HSE06 hybrid DFT gives CuCo2Al3 (space group I4/mmm) a bulk modulus of 174 GPa. MACE-MPA-0 (machine-learned potential) gives MgNi2Al (space group Fm-3m) a formation energy of -0.4 eV per atom. DFT (PBEsol) predicts that YPt2B2C (space group I4/mmm) has a density of states within about 0.2 eV of the Fermi level of 0.359 states/eV per atom, a shear modulus (Hill average) of 89.05 GPa, a Young's modulus (Hill average) of 235.7 GPa, an elastic constant C11 of 326.9 GPa, an elastic constant C12 of 193.8 GPa and an elastic constant C13 of 142.7 GPa. DFT (PBEsol) predicts that Heusler TiFe2Si (cell parameters taken from TiFe2Ge) has a net magnetic moment of 0.0 μB per atom. vdW-DF-cx predicts that Au5Zn4Ge (space group P4/mmm) has a density of states within about 0.2 eV of the Fermi level of 0.223 states/eV per atom. HSE06 hybrid DFT gives Cd7BeS6Se2 (space group P3m1) (+2% biaxial strain in the (11-20) plane) a strain normal to the (11-20) plane of -2.121 %. r2SCAN meta-GGA predicts that LaCuSe3 (space group R-3c) has a formation energy of -1.2 eV per atom. DFT (PBEsol) predicts that Mn2FeSi (space group P4/mmm) has a formation energy of -0.3 eV per atom. r2SCAN+D3(BJ) predicts that P (phosphorus) (space group Pa-3) has an onset of strong absorption (10 per μm) of 2.609 eV, a reflectance at 589 nm of 22.94 %, a refractive index at 589 nm of 2.834, an extinction coefficient at 589 nm of 0.103, a refractive index at 193 nm of 1.788 and an extinction coefficient at 193 nm of 0.000. As measured, P (isometric (colorless or yellow), I-43m) has a refractive index of 2.117 (at 589 nm). r2SCAN meta-GGA gives BaBi (space group P63/mmc) a formation energy of -1.1 eV per atom. TASK predicts that KCuBi2O2Se2 (space group P-4m2) (cell parameters taken from AgCuBi2O2Se2) has a mean electron effective mass of 0.25 electron masses. DFT (PBEsol) predicts that PdAu4Ag3 (space group I4/mmm) (+2.4% biaxial strain in the (001) plane) has a density of states within about 0.2 eV of the Fermi level of 0.295 states/eV per atom, an energy relative to the unstrained cell of 4.900 meV/atom and a mean in-plane stress, positive in tension of 1.774 GPa. r2SCAN meta-GGA predicts that Ta2Re2STe7 (space group P3m1) has a density of states within about 0.4 eV of the Fermi level of 0.485 states/eV per atom, a spin polarisation near the Fermi level of 13.69 % and a largest spin moment on one atom of 0.806 μB. SCAN gives NiBi2O6 (space group Pnnm) (remark: doubtful: it includes the strain energy of another functional's geometry) a formation energy of -0.9 eV per atom. DFT-LDA predicts that Pb2Cd2SSe3 (space group P3m1) (remark: doubtful: it includes the strain energy of another functional's geometry) has a formation energy of -0.4 eV per atom. HSE06+BSE predicts that beta-zinc pyrovanadate (space group C2/m) has a binding energy of the lowest direct exciton of 0.764 eV, an energy of the lowest bright exciton of 2.905 eV and a refractive index at 589 nm with excitons of 2.424. r2SCAN meta-GGA gives NbIrSi (space group F-43m) a Poisson's ratio (Hill average) of 0.314, a longitudinal speed of sound in a polycrystal of 5.823 km/s, a transverse speed of sound in a polycrystal of 3.030 km/s and an elastic Debye temperature of 390.5 K. rev-vdW-DF2 gives ordered VS0.5Se1.5 (space group Pmn2_1) a volume of 19 Å³ per atom. DFT (PBEsol) predicts that FeCSi (space group C2/m) (remark: not the ground state) has a net magnetic moment of 0.1 μB per atom. DFT (PBEsol) gives LaCoPtSi2 (space group P4/nmm) a density of states within about 0.2 eV of the Fermi level of 0.547 states/eV per atom, a spin polarisation near the Fermi level of 14.02 %, a shear modulus (Hill average) of 62.21 GPa, a Young's modulus (Hill average) of 163.7 GPa, an elastic constant C11 of 241.9 GPa and an elastic constant C12 of 83.20 GPa. SevenNet-l3i5 (machine-learned potential) predicts that MnTl12 (space group Im-3) has a volume of 31 Å³ per atom. PBEsol+SOC predicts that Y2ScTiO6 (space group R-3) has a largest spin moment on one atom of 0.690 μB and a largest orbital moment on one atom, in size of 0.006 μB. r2SCAN meta-GGA predicts that Hg4Ag5 (space group I4/mmm) (cell parameters taken from Au4Ag5) has a density of states within about 0.2 eV of the Fermi level of 0.255 states/eV per atom. DFT (PBEsol) gives ZrPt6Al (space group P4/mmm) a bulk modulus of 250 GPa.